Simulation summary

At the r²SCAN level, Rh2ZnGa (Fm-3m) shows a shear modulus of elasticity of 96 GPa and a modulus of elasticity of 250 GPa. At the r²SCAN level, hexagonal WC (P-6m2) shows a shear modulus of elasticity of 296 GPa and a modulus of elasticity of 715 GPa. As measured, it has a shear modulus of 282 GPa (hexagonal) and a Young's modulus of 700 GPa (hexagonal). At the r²SCAN level, Ta2Nb10SnC4P7 (P-6m2) shows a shear modulus of elasticity of 124 GPa and a modulus of elasticity of 310 GPa. According to r²SCAN, LaCoSi (P4/nmm) has a shear modulus of elasticity of 35 GPa and a modulus of elasticity of 85 GPa. At the r²SCAN level, Pd8Ge (I4/mmm) shows a shear modulus of elasticity of 30 GPa and a modulus of elasticity of 85 GPa. According to r²SCAN, ZrTa3Re4 (P4/mmm) has a shear modulus of elasticity of 131 GPa and a modulus of elasticity of 340 GPa. At the r²SCAN level, BiInHf2O8 (P2) shows a shear modulus of elasticity of 65 GPa and a modulus of elasticity of 171 GPa. According to r²SCAN+rVV10, ScInTeO6 (P321) has a shear modulus of elasticity of 73 GPa and a modulus of elasticity of 191 GPa.